Calculated properties

Formula; Space group; Case; Method; Remark; Result
ScZrRhCu; F4̄3m; +2.25% biaxial strain in the (001) plane, other dimensions held; hybrid DFT (HSE06); without LO-TO splitting; maximum zone-center phonon frequency (no LO-TO splitting) 229 cm⁻¹
Mg₄Sb₂O; I4/mmm; -; DFT (r2SCAN); -; conduction-band effective mass 0.25 m₀
TiIr; Cmmm; -; SOGGA; -; density of electronic states g(E) within roughly 0.4 eV on either side of the Fermi level 0.752 states/eV per atom
ScIr₂In; Fm3̄m; -; DFT-PBEsol; -; "electron-phonon coupling strength λ 0.052; electronic mean free path at T = 300 K 63.77 nm"
SrSnH₆; Fm3̄m; -; DFT-PBEsol; -; conduction-band effective mass 0.35 m₀
scandium orthotantalate; I4₁md; -; PET-OMAD-S (machine-learned potential); without LO-TO splitting; maximum zone-center phonon frequency (no LO-TO splitting) 819 cm⁻¹
ordered AlSb₀.₂₅As₀.₇₅; P2₁; -; DFT (LDA); doubtful: it includes the strain energy of another functional's geometry; heat of formation -0.28 eV per atom
InFeF₆; P1̄; -1.5% uniaxial strain along [11-20]; DFT-PBEsol; -; magnetic moment 0.00 Bohr magnetons per atom